DFT results

When gaseous CrF5 (name: chromium pentafluoride) is calculated with ωB97M-V//ωB97X-D3(BJ), the Cr 3d weight in the excess-electron MO of the relaxed anion is 60 %, the F 2p weight in the excess-electron MO of the relaxed anion is 32 %, the residual weight of the relaxed anion's extra-electron orbital after projecting out the occupied free-atom shells is 7 % and the rms radius of the added electron's orbital at the anion equilibrium geometry is 1.2 Å. When rupture of the Si–O linkage of Si(OSiH<sub>3</sub>)(OH)<sub>2</sub>-OSiH<sub>3</sub> (a molecular model of SiO<sub>2</sub>) on attack by HF together with H<sub>3</sub>PO<sub>4</sub> in water (1 M pre-complexed etchant, +3 explicit H2O, associative route) is calculated with ωB97M-V/SMD//B3LYP-D4 (remark: this method missed its lab check), the Gibbs free energy of the reactant complex relative to the separated reactants at 25 °C is 30.5 kJ/mol, the relative Gibbs energy of TS1 (Si-F bond forming and H transfer, 25 °C, separated reactants taken as zero) is 60.5 kJ/mol, the Gibbs free energy of the first intermediate (adduct) relative to the separated reactants at 25 °C is 47.6 kJ/mol, the Gibbs energy ΔG of the 2nd intermediate (addition complex) relative to the infinitely separated reactants at 25 °C is 42.3 kJ/mol, the Gibbs energy ΔG of the Si–O bond-breaking transition state TS3 at 25 °C referenced to infinitely separated reactants is 45.2 kJ/mol and the relative free energy of the product complex (PC) at 25 °C, with the sum of the isolated reactants set to zero is 29.5 kJ/mol. When the complex formation step C<sub>6</sub>H<sub>5</sub>N<sub>3</sub> + [Fe(H<sub>2</sub>O)<sub>6</sub>]³⁺ ⇌ [Fe(C<sub>6</sub>H<sub>5</sub>N<sub>3</sub>)(H<sub>2</sub>O)<sub>5</sub>]³⁺ + H<sub>2</sub>O in aqueous medium (ligand, in any protonation state: benzotriazole) is calculated with r²SCAN-D4/SMD//B3LYP-D4 with 12 explicit outer waters (remark: the same calculation in ωB97M-V/SMD missed its lab check; the method's mean absolute error on like measurements is 1.9 log units), the binding constant expressed as log10 K at 25 °C is 0.0. We ran DFT-r2SCAN on an O atom (bonded to 2 In and 1 Ga; 2.72 Å from the defect) at interstitial H (charge -1; as H on metal; nearest metals In at 1.9 Å, In at 2.0 Å, Zn at 3.1 Å, Zn at 3.2 Å and In at 3.3 Å) in In-Ga-Zn oxide (amorphous, 2:1:2 metal atomic ratio) (remark: such values missed their lab check; a learned potential made the glass; the structure isn't a minimum in HSE06; usually not the lowest form at this charge) and found that its C_Q(¹⁷O) is 5.83 MHz and its EFG tensor asymmetry is 0.07. When Si substituting for Cu at the metastable form of the Σ5 (310)[001] symmetric tilt grain boundary in θ-CuAl2 (one solute atom per 0.91 nm²) is calculated with DFT-r2SCAN (remark: not checked against measurements), the impurity segregation energy at the most favourable site with respect to a substitutional lattice site in bulk CuAl<sub>2</sub> (negative = exothermic) is -0.12 eV. When an O atom (bonded to 1 In, 1 Ga and 1 Zn; 3.04 Å from the defect) at an O vacancy (charge +2; the missing O was bonded to 1 In, 1 Ga and 1 Zn; nearest metals In at 2.2 Å, Zn at 2.3 Å, Ga at 2.8 Å, Zn at 3.1 Å and Zn at 3.4 Å) in amorphous In-Ga-Zn oxide (In:Ga:Zn = 1:1:4) is calculated with DFT-r2SCAN (remark: such values missed their lab check; a learned potential made the glass), the C_Q(¹⁷O) is 4.56 MHz and the EFG tensor asymmetry is 0.51. When a defect pair of an In substitutional and the vacancy (InSi–VSi) in diamond cubic silicon (charge 0, spin 1/2, about C2h symmetry, nucleus: Si with 3 Si at 2.35 to 2.38 Å and 1 In at 2.86 Å, with the most spin, mean of 2 alike) is calculated with PBEsol on HSE06 geometries (remark: sensitive to the k-mesh; the isotropic part lacks core polarization), the ²⁹Si isotropic hyperfine coupling constant is -145 MHz and the anisotropic ²⁹Si hyperfine constant b (A∥ = a + 2b) is -15.9 MHz. We ran r²SCAN+rVV10//rev-vdW-DF2 on an adlayer of acac on Ru/Si-terminated CsCl-type RuSi(110) (1.7 nm² cell, acac: acetylacetonate) (remark: not checked against measurements) and found that its average formation energy per adsorbate at a coverage of 4.1 nm⁻², relative to gas-phase CH<sub>4</sub>, H<sub>2</sub>O and H<sub>2</sub> is 5.71 eV. When the reaction [C4H10N]H* + Ru(EtCp)2 → [C4H10N]Ru(EtCp)* + EtCpH (Ru(EtCp)2 = bis(ethylcyclopentadienyl)ruthenium) at a full inhibitor layer of butylamine (bound by BuNH2 → C4H11N*; 1.7 per nm²), less one molecule per cell, on NH<sub>2</sub>/NH-terminated amorphous Si<sub>3</sub>N<sub>4</sub> (4.3 NH<sub>2</sub>/nm², 4.3 NH/nm²) (A = 1.16 nm², P = 10 Pa) is calculated with transition-state theory on rev-vdW-DF2//r²SCAN+rVV10 (remark: not checked against measurements; from a constrained structure, not a true saddle; its edge-sharing tetrahedra may be unusually reactive; one patch of a glass that a learned potential made; the final products' energy is unknown; the slab has a lower form; with estimated vibrations), the log10(net TOF / s⁻¹) at 150 °C, without competing reactions is -46.8, the log10(net TOF / s⁻¹) at 250 °C, without competing reactions is -38.2 and the log10(net TOF / s⁻¹) at 350 °C, without competing reactions is -32.3. When an In atom (bonded to 5 O and 1 H; to 6 O without the defect; 2.10 Å from the defect) at an O vacancy holding two H (charge +2; as one H on metal and a hydroxyl; the missing O was bonded to 4 In; nearest metals In at 2.1 Å, In at 2.5 Å, In at 2.8 Å, In at 2.9 Å and In at 3.5 Å) in In<sub>2</sub>O<sub>3</sub> in the amorphous phase is calculated with DFT-r2SCAN (remark: such values missed their lab check, which had only other elements; a learned potential made the glass), the ¹¹⁵In C_Q is -196 MHz and the EFG tensor asymmetry is 0.74. When a substitutional Sn impurity at a lattice site 0.7 Å beneath the (111) surface of Mo is calculated with rev-vdW-DF2 (remark: this method missed its lab check on pure metals), the substitutional energy of Sn at the Mo site (reference states: crystalline α-Sn and Mo) is -0.58 eV and the ΔE<sub>seg</sub> (this site minus the equivalent site at 5.2 Å depth) is -1.67 eV. When an unsupported (111) film with a thickness of 1.12 nm, made of RhAl (rhodium aluminide) (#221) (atomic layers: 13, termination: Al on both faces) is calculated with DFT-r2SCAN, the DOS at E<sub>F</sub> is 0.458 states/(eV atom). When TiF<sub>3</sub>Cl⁺ → TiF<sub>3</sub>⁺ + Cl (gas phase) is calculated with ωB97M-V//ωB97X-D3(BJ) (remark: not checked against measurements), the dissociation energy D_0 is 1.31 eV. When the reaction H* + H* → H2(g) (recombinative desorption) at neighbouring atoms of two dimers in one row (Ge-H and Ge-H) on otherwise clean germanium(001)-2×1 with one tin atom bonded to the first atom as its dimer partner (2.56 nm² surface cell) is calculated with r²SCAN+rVV10 (remark: this method missed its lab check on barriers), the activation energy is 1.57 eV and the reverse reaction barrier relative to the adsorbed product state is 0.58 eV. We ran DFT-r2SCAN on Pd in an interstitial position (Pd<sub>i</sub>) in wurtzite gallium nitride (#186) (minimum-energy geometry along the jump path) (remark: not checked against measurements) and found that its V<sub>rel</sub> (q = 0) is 20.9 Å3. We ran ωB97M-V//ωB97X-D3(BJ) on the gas-phase dissociation YCl3(SMe2) → YCl2(SMe2) + Cl (remark: not checked against measurements) and found that its dissociation energy at 0 K is 5.78 eV. When Zn(iPr-amd)(C2H5) adsorbed on Cu(111) (iPr-amd: N,N'-diisopropylacetamidinate) is calculated with detailed balance with unit sticking on optB88-vdW//rev-vdW-DF2 (remark: the same calculation in rev-vdW-DF2 missed its lab check on binding energies; some starts fell apart, so it may be short-lived), the log10 of the desorption rate constant in s⁻¹ at 200 °C is 2.6, the log10 of the desorption rate constant in s⁻¹ at 300 °C is 5.6 and the log10 of the desorption rate constant in s⁻¹ at 400 °C is 7.7. When aqueous [Ti(C5HF6O2)(OH)3(H2O)] (distorted octahedral, singlet, ligand bound by 2 carbonyl O; ligand, in any protonation state: hexafluoroacetylacetonate) is calculated with ωB97M-V/SMD//B3LYP-D4 with no outer waters, the q<sub>IAO</sub>(Ti) is 1.47 e, the intrinsic atomic orbital charge on the hexafluoroacetylacetonate ligand is -0.54 e, the average OH ligand charge (IAO) is -0.36 e, the IAO-derived charge of the aquo ligand is 0.14 e and the IAO partial charge of the most positively charged hydrogen atom is 0.434 e. We ran DFT (LDA) on an antiparallel bilayer of SnSe2 midway between AbC AcB and AbC BaC stacking (under a vertical pressure of 8 GPa, sites lettered from the bottom, anions in capitals) (remark: not checked against measurements) and found that its relative stacking energy (enthalpy) with AbC AcB set to zero is 97.96 meV per unit cell and its perpendicular distance between facing atomic planes of neighbouring layers is 2.240 Å. We ran scalar-relativistic r²SCAN on an isolated pair of neutral O and Ta atoms (lowest electronic state found) and found that its excitation energy from the lowest to the next electron configuration found at 1.1 Å is 0.03 eV, its excitation energy from the lowest to the next electron configuration found at 1.2 Å is 0.13 eV, its excitation energy from the lowest to the next electron configuration found at 1.3 Å is 0.09 eV, its excitation energy from the lowest to the next electron configuration found at 1.4 Å is 0.09 eV and its excitation energy from the lowest to the next electron configuration found at 1.5 Å is 0.10 eV. We ran CCSD(T)//ωB97X-D3(BJ) on the gas-phase DEA reaction GaCl<sub>2</sub>(OSiH<sub>3</sub>) + e⁻ → GaCl(OSiH<sub>3</sub>) + Cl⁻ (remark: not checked against measurements) and found that its 0 K thermochemical threshold energy is 0.70 eV. When the model's 3 Ge atoms bonded to two Ge and two N in the Ge in a stack of GeO<sub>2</sub>/Ge(001) system with nitrogen incorporation is calculated with PBEsol on HSE06 geometries (remark: atoms' shifts narrowly missed their lab check; one small model of the interface), the mean initial-state ΔBE(Ge 2p) relative to the Ge interior average is 0.26 eV, the minimum initial-state Ge 2p core-level shift relative to the mean line inside the Ge is 0.16 eV and the highest initial-state Ge 2p XPS chemical shift from the mean peak position inside the germanium is 0.35 eV. We ran RPBE//rev-vdW-DF2 on the (103) surface of Al3Ti (I4/mmm) (outer planes as cut: Ti/Al/Al/Al at depths of 0.0/0.6/1.1/1.7 Å, axes: 3.8 × 3.8 × 8.6 Å) (remark: not checked against measurements) and found that its E<sub>vac</sub> − E<sub>F</sub> is 3.19 eV. When the gas-phase oxidative addition Rh(C2H4)(acac) + NH3 → RhH(C2H4)(acac)(NH2) (acac: acetylacetonate) is calculated with ωB97X-D3(BJ), the Rh Hirshfeld charge (product) is 0.45 e.